Simulation summary

compound	symmetry	case	method	remark	∫(ρ↑ − ρ↓) dV over the atom's Voronoi cell [electrons]
4H-SiC	P63mc	vanadium (V, which isn't a vacancy) on Si's site next to interstitial H, 4H polytype, charge -1, spin 1/2, on the hexagonal site of Si, about Cs symmetry, nucleus: V with 1 H at 1.66 Å and 4 C at 1.97 to 2.07 Å, part of the defect and with the most spin	r²SCAN on HSE06 geometries	-	0.941
HfO2	No. 29	F–Ti complex (F_O–Ti_Hf), charge 0, spin 1/2, on the O site with 3 Hf at a mean 2.10 Å, about C1 symmetry, nucleus: Ti with 6 O at 2.04 to 2.39 Å and 1 F at 2.15 Å, part of the defect and with the most spin	PBEsol on HSE06 geometries	the electron may be partly the host's own	0.853